DFT results

compound & symmetry & case & method & remark & result & lab value \\
\hline
Pb2AlNbO6 & Fm-3m & - & DFT-r2SCAN & doubtful & electron effective mass 0.67 electron masses & - \\
GaB$_{4}$As$_{3}$PSb & P1 & -0.8% uniaxial strain along [100] & PBEsol+D3 & - & calculated smallest direct gap 1.826 eV & - \\
AlRhW & P3$_{1}$12 & - & SevenNet-l3i5 (machine-learned potential) & - & volume 15.0 Å³ per atom & - \\
Ga$_{2}$InBP$_{3}$Sb & Amm2 & - & PET-OMat-S (machine-learned potential) & - & shear modulus (Hill average) 42.49 GPa; Young's modulus (Hill average) 106.0 GPa; highest zone-centre vibration of the computed cell 594.7 cm⁻¹; energy of mixing from In3BP3Sb and Ga3BP3Sb in the Amm2 structure 1.419 meV/atom; Poisson's ratio (Hill average) 0.247; Vickers hardness (empirical estimate) 6.416 GPa & - \\
Au5InSb & P4/mmm & - & optB86b-vdW & - & volume 20.4 Å³ per atom & - \\
hexagonal HfB$_{2}$ & - & - & DFT-PBEsol & doubtful & phonon-limited resistivity at 300 K 4.7 μΩ cm & resistivity = 9.09 μΩ cm \\
VTiGe$_{4}$ & F222 & - & DFT-PBEsol & without LO-TO splitting & highest zone-center phonon 327 cm⁻¹ & - \\
Ta$_{2}$BaO$_{6}$ & P$\bar{3}$1m & - & DFT-r2SCAN & - & formation energy -3.29 eV per atom & - \\
InGaZnO4 & R3m & +1% uniaxial strain along [0001] & DFT-r2SCAN & - & calculated band gap 1.73 eV & unstrained InGaZnO4 (phase not stated): band gap = 3.4 eV \\
Cu$_{2}$BeCl$_{4}$ & I$\bar{4}$2m & - & DFT-PBEsol & - & lowest optical phonon at the zone centre (negative if imaginary) 62.56 cm⁻¹ & - \\
MoZrS$_{4}$ & Cm & - & r2SCAN-L & - & density of states within about 0.2 eV of the Fermi level 0.596 states/eV per atom & - \\
Al$_{3}$RuTi$_{2}$ & P3m1 & - & PET-OMAD-S (machine-learned potential) & without LO-TO splitting & highest zone-center phonon 377 cm⁻¹ & - \\
ZnAgCu$_{2}$ & P4/mmm & - & HSE03 & - & lowest optical phonon at the zone centre (negative if imaginary) 117.6 cm⁻¹ & - \\
BaNaSF & P4/nmm & - & HSE06+BSE & - & refractive index at 589 nm with excitons 2.118 & - \\
W$_{2}$V$_{3}$ & I4/mmm & - & DFT-r2SCAN & without LO-TO splitting & highest zone-center phonon 301 cm⁻¹ & - \\
K2NaLiZn2Te4 & C222 & - & r2SCANh & doubtful: it includes the strain energy of another functional's geometry & energy of mixing from KLiZnTe2 and KNaZnTe2 in the I-4m2 structure -0.359 meV/atom & - \\